First-principles data

## magnesium manganese iron oxide (Mg₁₁Mn₆Fe₆O₃₂) (R32, No. 155)
r²SCAN+U results
crystallographic density Dx: 4.12 g/cm3
E_hull (compound itself excluded from the hull): 41 meV per atom

## Co8OsO4(SO4)7 (Cmm2)
r²SCAN+U results
crystallographic density Dx: 4.24 g/cm3

## tin tungsten oxide (Sn₂WO₅) (C2/m, No. 12)
DFT-PBEsol results
crystallographic density Dx: 6.31 g/cm3
E_hull (compound itself excluded from the hull): 71 meV per atom

## ordered Mg₀.₂Cd₀.₈O (C2/m, No. 12)
DFT-r2SCAN results
crystallographic density Dx: 7.46 g/cm3
E_hull (compound itself excluded from the hull): 44 meV per atom
E_coh per atom: 3.58 eV atom⁻¹

## niobium selenide (Nb₂Se) (P4/nmm, No. 129)
r²SCAN+rVV10 results
crystallographic density Dx: 7.71 g/cm3
E_hull (compound itself excluded from the hull): 7 meV per atom
E_coh per atom: 6.04 eV atom⁻¹
N(EF): 0.61 per eV per atom

## Ti₄Si₃As₅ (P4̄2m, No. 111)
DFT-r2SCAN results
crystallographic density Dx: 5.66 g/cm3
E_hull (compound itself excluded from the hull): 55 meV per atom
E_coh per atom: 4.60 eV atom⁻¹
N(EF): 0.30 per eV per atom

## Zr₂N₃H₂ (R3̄m, No. 166)
rev-vdW-DF2 results
crystallographic density Dx: 5.14 g/cm3
E_hull (compound itself excluded from the hull): 77 meV per atom
N(EF): 0.16 per eV per atom

## GdScO₃ (gadolinium scandium oxide) (Pnma, No. 62)
DFT-r2SCAN results
crystallographic density Dx: 6.65 g/cm3
E_hull (compound itself excluded from the hull): -6 meV per atom
E_coh per atom: 7.10 eV atom⁻¹
experiment: density = 6.638 g/cm³ (perovskite, from unit-cell volume)

## Sr-Zr-Tc-Bi compound SrZr₄Tc₃Bi (P4/nmm, No. 129)
DFT-r2SCAN results
crystallographic density Dx: 7.81 g/cm3
E_hull (compound itself excluded from the hull): -15 meV per atom
E_coh per atom: 5.61 eV atom⁻¹
N(EF): 0.60 per eV per atom

## Zr₃CN₂ (I4/mmm, No. 139)
DFT-r2SCAN results
crystallographic density Dx: 7.00 g/cm3
E_hull (compound itself excluded from the hull): 8 meV per atom
E_coh per atom: 7.38 eV atom⁻¹
N(EF): 0.26 per eV per atom

## beta′-lithium nickel phosphate
r²SCAN+U+rVV10 results
crystallographic density Dx: 4.03 g/cm3
E_hull (compound itself excluded from the hull): -19 meV per atom

## thallium nickel iron telluride (Tl₂Ni₃Fe₃Te₆) (P1, No. 1)
DFT-r2SCAN results
crystallographic density Dx: 7.50 g/cm3
E_coh per atom: 3.44 eV atom⁻¹
N(EF): 0.281 per eV per atom

## Hf3TaGaC3 (R3m)
DFT-r2SCAN results
crystallographic density Dx: 12.30 g/cm3
E_hull (compound itself excluded from the hull): 37 meV per atom
E_coh per atom: 7.47 eV atom⁻¹
N(EF): 0.24 per eV per atom

## magnesium mercury zinc selenide (Mg₃₀HgZnSe₃₁) (Cm, No. 8)
r²SCAN+rVV10 results
crystallographic density Dx: 4.43 g/cm3
E_hull (compound itself excluded from the hull): 38 meV per atom
E_coh per atom: 3.62 eV atom⁻¹

## Cu₃Ge (tricopper germanide) (I4/mmm, No. 139)
DFT-r2SCAN results
crystallographic density Dx: 8.84 g/cm3
E_hull (compound itself excluded from the hull): 40 meV per atom
E_coh per atom: 3.85 eV atom⁻¹
N(EF): 0.26 per eV per atom

## NiAlO(AsO₄) (P1̄, No. 2)
r²SCAN+U results
crystallographic density Dx: 4.85 g/cm3

## Ac₃P₂S (Immm, No. 71)
r²SCAN+rVV10 results
crystallographic density Dx: 7.14 g/cm3
E_hull (compound itself excluded from the hull): -6 meV per atom
E_coh per atom: 5.62 eV atom⁻¹
N(EF): 0.28 per eV per atom

## Co-Pt-Cu-Ga compound Co₁₅Pt₅Cu₃Ga (P3̄m1, No. 164)
DFT-r2SCAN results
crystallographic density Dx: 12.18 g/cm3
E_hull (compound itself excluded from the hull): 53 meV per atom
E_coh per atom: 4.84 eV atom⁻¹
N(EF): 0.53 per eV per atom

## zirconium gallium germanide (ZrGa₂Ge) (Amm2, No. 38)
DFT-r2SCAN results
crystallographic density Dx: 7.10 g/cm3
E_hull (compound itself excluded from the hull): 28 meV per atom
E_coh per atom: 4.29 eV atom⁻¹
N(EF): 0.26 per eV per atom

## CsTa₁₂Ge₃C₆Cl₆ (P6̄2m, No. 189)
DFT-r2SCAN results
crystallographic density Dx: 9.54 g/cm3
E_hull (compound itself excluded from the hull): 172 meV per atom
E_coh per atom: 6.55 eV atom⁻¹
N(EF): 0.36 per eV per atom

## Ta-Pt compound TaPt₂ (Cmcm, No. 63)
DFT-r2SCAN results
crystallographic density Dx: 20.07 g/cm3
E_coh per atom: 7.22 eV atom⁻¹
N(EF): 0.438 per eV per atom

## Zr15N16 (P-6m2)
DFT-r2SCAN results
crystallographic density Dx: 6.88 g/cm3
E_hull (compound itself excluded from the hull): 23 meV per atom
E_coh per atom: 7.11 eV atom⁻¹
N(EF): 0.22 per eV per atom

## CuZr₂N₂S₂ (P2/m, No. 10)
DFT-r2SCAN results
crystallographic density Dx: 5.17 g/cm3
E_coh per atom: 5.79 eV atom⁻¹
N(EF): 0.486 per eV per atom

## K-Rh-In-Sn compound K₃Rh₉In₃Sn₈ (R3̄m, No. 166)
r²SCAN+rVV10 results
crystallographic density Dx: 7.20 g/cm3
E_hull (compound itself excluded from the hull): 106 meV per atom
E_coh per atom: 4.32 eV atom⁻¹
N(EF): 0.48 per eV per atom

## Cu29Se16 (Pm)
DFT-r2SCAN results
crystallographic density Dx: 6.73 g/cm3
E_hull (compound itself excluded from the hull): 40 meV per atom
E_coh per atom: 3.54 eV atom⁻¹
N(EF): 0.36 per eV per atom

## BiPaO4 (I41/amd)
DFT-r2SCAN results
crystallographic density Dx: 10.20 g/cm3
E_hull (compound itself excluded from the hull): 17 meV per atom
E_coh per atom: 6.13 eV atom⁻¹

## TaS (tantalum monosulfide) (P4/nmm, No. 129)
r²SCAN+rVV10 results
crystallographic density Dx: 11.44 g/cm3
E_hull (compound itself excluded from the hull): 310 meV per atom
E_coh per atom: 6.46 eV atom⁻¹
N(EF): 0.59 per eV per atom
experiment: TaS (phase not stated): density = 9.2 g/cm³

## Pt₁₅TcPS₁₅ (P1, No. 1)
DFT-r2SCAN results
crystallographic density Dx: 10.71 g/cm3
E_hull (compound itself excluded from the hull): 98 meV per atom
E_coh per atom: 4.81 eV atom⁻¹

## barium yttrium indium oxide (Ba₃YIn₂O₄) (P4̄2₁m, No. 113)
DFT-r2SCAN results
crystallographic density Dx: 5.75 g/cm3
E_hull (compound itself excluded from the hull): 45 meV per atom
E_coh per atom: 5.08 eV atom⁻¹
N(EF): 0.07 per eV per atom

## cobalt aluminum antimonide (Co₂AlSb) (P4/mmm, No. 123)
DFT-r2SCAN results
crystallographic density Dx: 6.53 g/cm3
E_coh per atom: 3.93 eV atom⁻¹
N(EF): 0.376 per eV per atom

## Ag₁₆Cd₇PdGe₈S₃₂ (P1, No. 1)
HSEsol results
crystallographic density Dx: 4.96 g/cm3
E_hull (compound itself excluded from the hull): 21 meV per atom

## Sc₆Ta₃C₈Br (P3̄m1, No. 164)
DFT-r2SCAN results
crystallographic density Dx: 7.05 g/cm3
E_hull (compound itself excluded from the hull): 143 meV per atom
E_coh per atom: 6.89 eV atom⁻¹
N(EF): 0.56 per eV per atom